crystal	system	functional	core-level Al 2p3/2 binding-energy shift (relative to the substrate's own line) [eV]
pristine α-Al₂O₃(0001)	surface Al atom (bonded to 3 O, and to O of the adsorbate; 0.5 Å above the adsorbate-free surface's top heavy atom) beside intact adsorbed CO2, coverage 0.73 per nm²	HSE06 ΔSCF on r2SCAN+rVV10 geometries	1.02